First-principles data

amorphous InGaZnO4, O atom (bonded to 3 In and 1 Ga; 2.97 Å from the defect) at an O vacancy (charge 0; the missing O was bonded to 3 In and 1 Zn; nearest metals In at 1.3 Å, In at 2.1 Å, Zn at 2.2 Å, In at 2.9 Å and Ga at 3.0 Å) by HSE06 on r2SCAN geometries (remark: such values missed their lab check; a learned potential made the glass) → ¹⁷O QCC (C_Q) 3.40 MHz